Computed values

According to vdW-DF2, PbGe3SSe3 (space group Cm) (uniaxially strained by -1.5% along [010]) has a volume of 28.7 Å³ per atom. At the PET-OMAD-S (machine-learned potential) level, Al4SSe5 (space group C2/m) shows a lowest optical phonon at the zone centre (negative if imaginary) of -79.79 cm⁻¹.